DFT results

Compound & Symmetry & Functional & Result \\
\hline
B2 Ru5 Sn1 Y2 & P4/mbm, No. 127 & r²SCAN & magnitude of the B quadrupole coupling constant 0.135 MHz; highest B NQR frequency 0.075 MHz \\
Co1 Cu1 Zn1 Zr2 & P2_1/m, No. 11 & r²SCAN & magnitude of the Cu quadrupole coupling constant 11.1 MHz; highest Cu NQR frequency 5.91 MHz; main component Vzz of the EFG tensor at Zn -4.10 ×10²¹ V/m²; ηQ(Zn) 0.67; magnitude of the Zn quadrupole coupling constant 12.1 MHz; highest Zn NQR frequency 3.38 MHz \\
Ti10Ga3Sb3 & P-62m & r²SCAN & magnitude of the Sb quadrupole coupling constant 142 MHz; highest Sb NQR frequency 37.8 MHz \\
La1 Mg1 Si2 & I4_1/amd, No. 141 & r²SCAN & magnitude of the Mg quadrupole coupling constant 1.69 MHz; highest Mg NQR frequency 0.484 MHz \\
Cs2KI3 & P-3m1 & r²SCAN+rVV10 & magnitude of the K quadrupole coupling constant 0.794 MHz; highest K NQR frequency 0.397 MHz \\
In2 Sb1 Zr1 & P4mm, No. 99 & r²SCAN & magnitude of the Sb quadrupole coupling constant 280 MHz; highest Sb NQR frequency 83.9 MHz \\
As1 Ge1 & I4mm, No. 107 & r²SCAN & magnitude of the As quadrupole coupling constant 36.3 MHz; highest As NQR frequency 18.2 MHz \\
Nb2PdCu & P4/mmm & r²SCAN & magnitude of the Pd quadrupole coupling constant 69.0 MHz; highest Pd NQR frequency 20.7 MHz; main component Vzz of the EFG tensor at Cu -0.64 ×10²¹ V/m²; ηQ(Cu) 0.00; magnitude of the Cu quadrupole coupling constant 3.43 MHz; highest Cu NQR frequency 1.72 MHz \\